We ran SevenNet-l3i5 (machine-learned potential) on AuLi$_{5}$Y$_{4}$La$_{2}$ in I4/mmm and found that its heat of formation is -0.02 eV atom⁻¹. When Mo$_{2}$TiHfN$_{2}$ in Pm is calculated with r2SCAN, the heat of formation is -0.98 eV atom⁻¹.